First-principles data

Formula & Symmetry & Functional & Result \\
\hline
hexagonal Ti$_3$Ni$_3$Rh & P6$_3$/m & r2SCAN & Ti 3d partial density of states at the Fermi level per eV per Ti atom 0.97; Ni 3d partial density of states at the Fermi level per eV per Ni atom 0.42; Rh 4d partial density of states at the Fermi level per eV per Rh atom 0.33 \\
orthorhombic Ta$_2$PdTe$_5$ & Cmcm & r2SCAN+rVV10 & Pd 4d partial density of states at the Fermi level per eV per Pd atom 0.063; Ta 5d partial density of states at the Fermi level per eV per Ta atom 0.28; Te 5s partial density of states at the Fermi level per eV per Te atom 0.004; Te 5p partial density of states at the Fermi level per eV per Te atom 0.068 \\
Sr2PdAuP2 & P-6m2 & r2SCAN & Sr 4d partial density of states at the Fermi level per eV per Sr atom 0.088; Pd 4d partial density of states at the Fermi level per eV per Pd atom 0.22; Au 5d partial density of states at the Fermi level per eV per Au atom 0.073; P 3p partial density of states at the Fermi level per eV per P atom 0.25 \\
tetragonal LaMg$_2$GaGe & I4mm & r2SCAN & La 5d partial density of states at the Fermi level per eV per La atom 0.80; La 4f partial density of states at the Fermi level per eV per La atom 0.099; Ga 4s partial density of states at the Fermi level per eV per Ga atom 0.070; Ga 4p partial density of states at the Fermi level per eV per Ga atom 0.42; Ge 4s partial density of states at the Fermi level per eV per Ge atom 0.048; Ge 4p partial density of states at the Fermi level per eV per Ge atom 0.23 \\
rhombohedral YV$_6$Sn$_4$ & R$\bar{3}$m & r2SCAN & Y 4d partial density of states at the Fermi level per eV per Y atom 0.24; V 3d partial density of states at the Fermi level per eV per V atom 0.62; Sn 5s partial density of states at the Fermi level per eV per Sn atom 0.006; Sn 5p partial density of states at the Fermi level per eV per Sn atom 0.086 \\
tetragonal NiPd$_2$Pt$_9$ & P4/mmm & r2SCAN & Ni 3d partial density of states at the Fermi level per eV per Ni atom 1.52; Pd 4d partial density of states at the Fermi level per eV per Pd atom 1.27; Pt 5d partial density of states at the Fermi level per eV per Pt atom 1.27 \\
monoclinic Na$_2$Au$_3$Si$_2$ & C2/m & r2SCAN & Au 5d partial density of states at the Fermi level per eV per Au atom 0.053; Si 3p partial density of states at the Fermi level per eV per Si atom 0.34 \\
tetragonal VW$_4$Ir$_5$ & P4/mmm & r2SCAN & V 3d partial density of states at the Fermi level per eV per V atom 1.07; W 5d partial density of states at the Fermi level per eV per W atom 0.48; Ir 5d partial density of states at the Fermi level per eV per Ir atom 0.28 \\
Ni8ZnSi2 & Immm & r2SCAN & Ni 3d partial density of states at the Fermi level per eV per Ni atom 0.62; Zn 3d partial density of states at the Fermi level per eV per Zn atom 0.014; Si 3p partial density of states at the Fermi level per eV per Si atom 0.21 \\
Sc3Mg2In3 & Immm & r2SCAN & Sc 3d partial density of states at the Fermi level per eV per Sc atom 0.88; In 5s partial density of states at the Fermi level per eV per In atom 0.038; In 5p partial density of states at the Fermi level per eV per In atom 0.26 \\
IrPd5Al6 & Immm & r2SCAN & Ir 5d partial density of states at the Fermi level per eV per Ir atom 0.71; Pd 4d partial density of states at the Fermi level per eV per Pd atom 0.23; Al 3p partial density of states at the Fermi level per eV per Al atom 0.28 \\
Heusler Rh$_2$MnSi & - & r2SCAN & Rh 4d partial density of states at the Fermi level per eV per Rh atom 0.29; Mn 3d partial density of states at the Fermi level per eV per Mn atom 0.095; Si 3p partial density of states at the Fermi level per eV per Si atom 0.24 \\